Relaxed structures from a DFT study of In on Ga's site in GaP (F-43m)

They can include metastable forms, forms that only their symmetry keeps from distorting, and reference structures, such as a clean host or a free molecule. Many lattices were held, and may come from another functional. Learned potentials proposed many of the starting structures, and made any amorphous part.

A supercell with the defect (107 Ga, 1 In and 108 P atoms), relaxed in r2SCAN:
216
Lattice="0 0 16.3558 0 16.3559 0 -16.3559 0 0" pbc="T T T"
Ga 0 0 -0.001
Ga -2.725 2.727 -0.001
Ga -5.451 5.453 -0.001
Ga -8.178 8.178 -0.001
Ga -10.904 10.903 0
Ga -13.631 13.629 0
P -9.621 1.443 1.283
P -6.736 14.914 1.284
P -14.994 1.363 1.362
P -4.088 1.363 1.363
P -12.287 4.109 1.359
P -6.815 4.09 1.363
P -1.362 4.091 1.362
P -14.998 6.821 1.36
P -9.541 6.816 1.362
P -4.087 6.816 1.362
P -12.268 9.54 1.362
P -6.815 9.54 1.362
P -1.358 9.536 1.36
P -4.069 12.248 1.359
P -14.994 12.265 1.362
P -9.541 12.266 1.363
P -12.268 14.992 1.363
P -1.362 14.993 1.362
Ga -13.631 0 2.726
In -8.179 0.001 2.725
Ga -2.725 0 2.726
Ga 0 2.727 2.726
Ga -10.931 2.753 2.724
Ga -5.425 2.753 2.728
Ga -13.641 5.463 2.726
Ga -8.178 5.453 2.726
Ga -2.715 5.463 2.725
Ga -10.905 8.178 2.726
Ga -5.451 8.178 2.726
Ga 0 8.178 2.726
Ga -13.641 10.893 2.725
Ga -8.178 10.903 2.726
Ga -2.715 10.893 2.726
Ga -10.931 13.603 2.728
Ga -5.425 13.603 2.724
Ga 0 13.629 2.726
P -12.268 1.363 4.089
P -1.362 1.363 4.089
P -14.994 4.091 4.089
P -9.541 4.09 4.089
P -4.069 4.109 4.093
P -12.269 6.816 4.089
P -6.815 6.816 4.089
P -1.358 6.82 4.091
P -14.998 9.536 4.091
P -9.541 9.54 4.089
P -4.087 9.54 4.089
P -12.286 12.247 4.092
P -6.815 12.266 4.089
P -1.362 12.265 4.089
P -14.994 14.993 4.089
P -4.087 14.992 4.089
P -6.736 1.442 4.168
P -9.619 14.914 4.168
Ga -5.425 0.002 5.479
Ga 0 0 5.453
Ga -13.631 2.726 5.452
Ga -2.721 2.728 5.454
Ga -8.176 2.753 5.479
Ga -10.905 5.453 5.452
Ga -5.449 5.457 5.454
Ga 0.001 5.453 5.454
Ga -13.631 8.177 5.454
Ga -8.178 8.178 5.453
Ga -2.725 8.179 5.454
Ga -10.906 10.899 5.454
Ga -5.451 10.903 5.453
Ga -0.001 10.903 5.454
Ga -13.635 13.628 5.454
Ga -8.18 13.603 5.479
Ga -2.724 13.629 5.453
Ga -10.931 16.354 5.479
P -14.994 1.364 6.816
P -9.541 1.363 6.816
P -4.069 1.367 6.834
P -12.267 4.089 6.815
P -6.811 4.109 6.834
P -1.36 4.091 6.817
P -14.993 6.815 6.816
P -9.542 6.816 6.816
P -4.086 6.818 6.817
P -12.269 9.539 6.817
P -6.814 9.54 6.816
P -1.363 9.541 6.816
P -9.545 12.248 6.834
P -14.995 12.265 6.817
P -4.089 12.267 6.815
P -12.286 14.989 6.834
P -6.815 14.992 6.816
P -1.362 14.992 6.816
Ga -13.641 0.001 8.189
Ga -8.178 0 8.179
Ga -2.715 -0.001 8.189
Ga -10.904 2.727 8.179
Ga -5.449 2.728 8.183
Ga 0.001 2.728 8.179
Ga -13.63 5.452 8.178
Ga -8.178 5.463 8.189
Ga -2.725 5.453 8.179
Ga -10.905 8.177 8.179
Ga -5.45 8.179 8.179
Ga 0 8.178 8.178
Ga -13.631 10.903 8.179
Ga -8.177 10.893 8.189
Ga -2.726 10.904 8.178
Ga -10.906 13.628 8.183
Ga -5.451 13.629 8.179
Ga -0.001 13.628 8.179
P -12.268 1.364 9.542
P -6.815 1.363 9.542
P -1.358 1.366 9.546
P -14.993 4.09 9.541
P -9.542 4.091 9.542
P -4.086 4.091 9.543
P -12.268 6.815 9.541
P -6.812 6.82 9.546
P -1.362 6.816 9.541
P -14.993 9.54 9.541
P -9.544 9.536 9.546
P -4.087 9.541 9.541
P -12.269 12.265 9.543
P -6.814 12.265 9.542
P -1.363 12.266 9.541
P -14.998 14.99 9.546
P -9.541 14.993 9.542
P -4.087 14.992 9.542
Ga -10.905 0 10.904
Ga -5.451 0 10.904
Ga 0 0 10.904
Ga -13.631 2.728 10.903
Ga -8.178 2.727 10.904
Ga -2.725 2.728 10.905
Ga -10.905 5.453 10.903
Ga -5.45 5.453 10.905
Ga 0 5.453 10.904
Ga -13.631 8.178 10.904
Ga -8.178 8.178 10.904
Ga -2.725 8.178 10.904
Ga -10.905 10.903 10.905
Ga -5.45 10.903 10.903
Ga 0 10.903 10.904
Ga -13.631 13.628 10.905
Ga -8.178 13.629 10.904
Ga -2.725 13.628 10.903
P -14.998 1.366 12.261
P -9.541 1.363 12.266
P -4.087 1.364 12.266
P -12.269 4.091 12.264
P -6.814 4.091 12.266
P -1.363 4.09 12.267
P -14.993 6.816 12.266
P -9.544 6.821 12.261
P -4.088 6.815 12.267
P -12.268 9.541 12.267
P -6.812 9.536 12.261
P -1.362 9.54 12.266
P -14.993 12.266 12.267
P -9.542 12.265 12.266
P -4.086 12.265 12.264
P -12.268 14.992 12.266
P -6.815 14.993 12.266
P -1.358 14.99 12.261
Ga -13.641 0 13.618
Ga -8.178 0 13.628
Ga -2.715 0.001 13.618
Ga -10.906 2.728 13.625
Ga -5.451 2.727 13.628
Ga -0.001 2.728 13.629
Ga -13.631 5.453 13.629
Ga -8.178 5.464 13.618
Ga -2.726 5.452 13.629
Ga -10.905 8.179 13.629
Ga -5.45 8.177 13.629
Ga 0 8.178 13.629
Ga -13.63 10.904 13.629
Ga -8.178 10.893 13.618
Ga -2.725 10.903 13.629
Ga -10.904 13.629 13.628
Ga -5.449 13.628 13.625
Ga 0.001 13.628 13.629
P -12.287 1.367 14.973
P -6.815 1.363 14.992
P -1.362 1.364 14.991
P -14.995 4.091 14.99
P -9.545 4.109 14.973
P -4.089 4.089 14.993
P -12.269 6.818 14.99
P -6.814 6.816 14.991
P -1.363 6.815 14.991
P -14.993 9.541 14.991
P -9.542 9.54 14.991
P -4.086 9.539 14.99
P -6.811 12.247 14.973
P -12.267 12.267 14.993
P -1.36 12.265 14.99
P -14.994 14.992 14.991
P -9.541 14.992 14.992
P -4.069 14.989 14.973
Ga -10.931 0.002 16.329
Ga -8.18 2.753 16.328
Ga -8.176 13.603 16.329
Ga -5.425 16.354 16.329
Ga -13.635 2.728 16.353
Ga -10.906 5.457 16.353
Ga -0.001 5.453 16.354
Ga -13.631 8.179 16.354
Ga -2.725 8.177 16.354
Ga -5.449 10.899 16.353
Ga 0.001 10.903 16.354
Ga -2.721 13.628 16.353
